Computed values

amorphous InGaZnO4 of low density (5.24 g/cm³), O atom (bonded to 2 Ga and 1 Zn; 3.53 Å from the defect) at interstitial H (charge -1; as a hydroxyl; nearest metals Ga at 2.4 Å, Zn at 2.5 Å, Zn at 2.5 Å, In at 2.6 Å and In at 3.1 Å) by LAK on r²SCAN geometries (remark: such values missed their lab check; a learned potential made the glass; metals trap two of the electrons, and in HSE06 such forms are almost never as stable as charge +1; includes a lasting rearrangement of the glass) -> ¹⁷O quadrupolar coupling constant C_Q 4.29 MHz